Calculated properties

Within RPBE//rev-vdW-DF2, CH3C(O)2CHC(CH2)O on Rh(211) (remark: the same calculation in rev-vdW-DF2 missed its lab check) is found to have an energy of formation from CH4(g), H2O(g) and H2(g) of 7.92 eV.
Within DFT (r2SCAN), N_O in a-InGaZnO4 (O position with first-shell In at 2.05, 2.06, 2.12 Å in the undefected host, EF at the CB minimum, (1/2)N2 and (1/2)O2 as energy references) (remark: a learned potential made the glass; not checked against measurements, and a related check on crystals missed; one site in one model; includes a lasting rearrangement of the glass) is found to have a charged-state formation energy (q = +1) of 5.78 eV.
an O vacancy near the interface of amorphous SiO2 on amorphous InGaZnO4 (1.2 Å into the amorphous InGaZnO4 from interface 2, at a site bonded to 3 In, Fermi level at the VBM of amorphous InGaZnO4, against O2 molecules) was studied in hybrid DFT (HSE06) (remark: one site in one model; includes a wider rearrangement of the stack; not converged with the cell's size; a lower structure may be missing; not checked against measurements), where its ΔHf (q = +2) equals -0.97 eV.
Within r²SCAN+rVV10//rev-vdW-DF2, TaCp adsorbed on N-terminated ε-TaN(10-11) (remark: the same calculation in rev-vdW-DF2 missed its lab check) is found to have a formation energy (reference species: Ta(s), CH4(g), H2(g)) of 4.51 eV.
fluorine interstitial defect in a-In-Ga-O, In/Ga = 1/5 (fluoride site in the -1 state, F–cation distances 1.99 Å (Ga) and 2.20 Å (In), EF at the CB edge, ref. ½F2) was studied in DD-PBE0 (remark: a learned potential made the glass; not checked against measurements; one site in one model), where its charged-state formation energy (q = -1) equals -4.16 eV.
cyclo[CH(SiCl2)CHCHCHCH](ads) on HfSi(210) (Si-terminated, axis convention b < c < a) was studied in rev-vdW-DF2 (remark: this method missed its lab check), where its formation energy referenced to gas-phase HCl, SiH4, CH4 and H2 equals 1.97 eV.
Within RPBE//rev-vdW-DF2, SiH2CH3/CoSi2(111) (Si-terminated) (remark: the same calculation in rev-vdW-DF2 missed its lab check) is found to have an energy of formation from CH4(g), SiH4(g) and H2(g) of 0.01 eV.
atomic C on Mo(321) was studied in rev-vdW-DF2 (remark: this method missed its lab check), where its formation energy referenced to gas-phase CH4 and H2 equals 0.99 eV.